* Ta₂Ag₉Ni in P4/mmm: r2SCAN meta-GGA average volume per atom 17.0 A^3/atom
* Ru₂CoPt₄Cu in P4/mmm, biaxially strained by -0.5% in the (001) plane: GGA-PBEsol average volume per atom 13.6 A^3/atom